With PBE, we obtain for the (100) surface of orthorhombic CoAgSn₂ (space group Pmn2₁) (film thickness 3.9 Å) (remark: doubtful: it includes the strain energy of another functional's geometry) a surface energy of 0.60 J/m2.
Calculations on the (110) surface of stishovite (silicon dioxide) (film thickness 14.8 Å) with WC (remark: doubtful: it includes the strain energy of another functional's geometry) yield a surface energy of 1.33 J/m2. When SiO2 (phase not stated) is measured, the mean surface energy is 0.287 J/m².
With PBE, we obtain for the (0001) surface of hexagonal Cu₃Sn (space group P6₃/mmc) (film thickness 8.6 Å) a surface energy of 0.87 J/m2.
Calculations on the (110) surface of VFe (space group Pm-3m) (12.2 Å film) with PBE (remark: doubtful) yield a surface energy of 2.40 J/m2.
Calculations on the (11-20) surface of trigonal Zn₂SeTe (space group P3m1) (film thickness 8.3 Å) with PBEsol yield a surface energy of 0.27 J/m2.
Calculations on the (110) surface of rock-salt PbTe (space group Fm-3m) (13.7 Å film) with r2SCAN+rVV10 (remark: doubtful: it includes the strain energy of another functional's geometry) yield a surface energy of 0.45 J/m2.
With PBEsol, we obtain for the (010) surface of orthorhombic PtPdSi₂ (space group Pmc2₁) (film thickness 12.1 Å) (remark: doubtful: it includes the strain energy of another functional's geometry) a surface energy of 2.24 J/m2.
With RPBE, we obtain for the (100) surface of BaCdSbF (space group P4/nmm) (9.1 Å film) (remark: doubtful: it includes the strain energy of another functional's geometry) a surface energy of 0.38 J/m2.
Calculations on the (001) surface of CrGeTe2 (space group Pnnm) (4.0 Å film) with PET-OMat-S (machine-learned potential) yield a surface energy of 0.17 J/m2.
Calculations on the (11-20) surface of trigonal Al₃N₂As (space group P3m1) (film thickness 4.9 Å) with PET-OMAD-S (machine-learned potential) yield a surface energy of 0.88 J/m2.
With PBE, we obtain for the (010) surface of orthorhombic HfTiSi₂ (space group Pmc2₁) (film thickness 15.4 Å) a surface energy of 2.35 J/m2.
With PET-MAD-S 1.6 (machine-learned potential), we obtain for the (100) surface of tetragonal Sc₂Ni₂Sn (space group P4/mbm) (film thickness 10.5 Å) a surface energy of 1.62 J/m2.
Calculations on the (11-20) surface of GaAlSb2 (space group R3m) (6.6 Å film) with PET-OMat-S+D3(BJ) (machine-learned potential) yield a surface energy of 0.72 J/m2.
With SevenNet-0 (machine-learned potential), we obtain for the (11-20) surface of rhombohedral Sn₂SeTe (space group R-3m) (film thickness 4.3 Å) a surface energy of 0.12 J/m2.
Calculations on the (010) surface of orthorhombic CaSn (space group Cmcm) (film thickness 5.7 Å) with PBEsol yield a surface energy of 0.46 J/m2.
With PET-OMat-S (machine-learned potential), we obtain for the (11-20) surface of CuPt-ordered InGaSb2 (space group R3m) (8.9 Å film) a surface energy of 0.36 J/m2.
With EAM (force field), we obtain for the (010) surface of orthorhombic CoNiCu (space group Imm2) (film thickness 7.0 Å) a surface energy of 1.82 J/m2.
With PBEsol, we obtain for the (110) surface of orthorhombic TiNbSi₄ (space group F222) (film thickness 8.3 Å) a surface energy of 2.66 J/m2.
Calculations on the (11-20) surface of CuPt-ordered In₂PAs (film thickness 6.3 Å) with PBEsol yield a surface energy of 0.65 J/m2.
With EAM (force field), we obtain for the (110) surface of L10 AuCu (space group P4/mmm) (film thickness 10.3 Å) a surface energy of 1.42 J/m2.
Calculations on the (100) surface of TaWMo (space group Fmm2) (4.8 Å film) with PET-OMAD-S (machine-learned potential) yield a surface energy of 3.57 J/m2.
Calculations on the (11-20) surface of trigonal InGaAlP₃ (space group P3m1) (film thickness 5.9 Å) with PET-OMat-S (machine-learned potential) yield a surface energy of 0.73 J/m2.
Calculations on the (100) surface of CoNiGeSi (space group P21) (9.0 Å film) with PBEsol yield a surface energy of 1.46 J/m2.
Calculations on the (11-20) surface of rhombohedral dibarium nitride (Ba₂N) (space group R-3m) (film thickness 9.9 Å) with LDA yield a surface energy of 0.65 J/m2.